Calculations on the (100) surface of argutite (GeO2) with r2SCAN+rVV10 yield a surface energy σ of 1.47 J/m².
Calculations on Ti4ON3 in Pm-3m with isotropic Eliashberg theory in r2SCAN yield a T_c (isotropic Migdal–Eliashberg) of 22.6 K.
Calculations on Bi2Si3O9 in P63/m with r²SCAN yield a bulk elastic modulus of 58 GPa.
With harmonic phonons in HSE06 (as a correction to r2SCAN's), we obtain for wurtzite-stannite Cu2CdGeS4 an rms vibrational amplitude of germanium along a single axis at 298 K with the HSE06 hybrid functional of 0.0869 Å and a germanium phonon band centre (HSE06 hybrid functional) of 213 cm^-1.
Calculations on the (100) surface of Ag2HgSiSe2S2 in C2 with r²SCAN yield a VBM depth below vacuum of 5.14 eV.
Calculations on K2BeF4 in Pnma with r²SCAN yield a heat of formation of -3.32 eV per atom.
Calculations on Ni5Al6 in P-3m1 with r²SCAN yield a bulk elastic modulus of 159 GPa.
With r²SCAN, we obtain for AgAu7 in Fm-3m a heat of formation of -0.03 eV per atom.